Simulation summary

Compound & Space group & Method & Result \\
\hline
Ca2MnCrO6 & P-1 & r2SCAN+U & elastic modulus c44 128 GPa; elastic modulus c55 115 GPa; elastic modulus c66 94.0 GPa; elastic modulus c14 -1.6 GPa; elastic modulus c15 -0.8 GPa; elastic modulus c16 -5.9 GPa \\
SrAu2F8 & I-4 & r2SCAN & 5d-projected electron count per Au site in the occupied bands 8.6; centroid of the occupied Au 5d PDOS (E_VBM = 0) -2.51 eV; 2p-projected electron count per F site in the occupied bands 5.6; centroid of the occupied F 2p PDOS (E_VBM = 0) -2.60 eV \\
Ca5Ag2In & I4/mcm & r2SCAN & plasma frequency ωp 2.53 eV; rms band velocity at the Fermi level 3.52 ×10⁵ m/s; ρ·λ 29.2 ×10⁻¹⁶ Ω m²; minimum plasma frequency 2.48 eV; ωp,max 2.61 eV; ρ × λ (best axis) 29.0 ×10⁻¹⁶ Ω m² \\
Mg3Au2Zn7 & R-3m & r2SCAN & average Mg Bader charge 1.57 e; average Au Bader charge -1.05 e; average Zn Bader charge -0.37 e \\
CaCoIn4 & Pmma & r2SCAN & cell volume per atom 22 Å³ per atom \\
K3TlPa2Se6 & C2/m & r2SCAN+rVV10 shifted to the HSE06 gap & calculated absorption onset relative to the band gap 0.34 eV; E_onset (direct absorption, α = 10/μm) 3.73 eV; α_dir(589 nm) 0.00 per μm; theoretical maximum power conversion efficiency of a 0.5 μm thick solar cell from direct absorption 12.5 % \\
Sr2Zn2Al & C2/m & r2SCAN & product of resistivity and electron mean free path along the least favourable axis 44.6 ×10⁻¹⁶ Ω m²; spin polarisation of the current 4 % \\
FePt2Cd & P4/mmm & r2SCAN & magnitude of the Fe spin magnetic moment with spin-orbit coupling 3.39 μB \\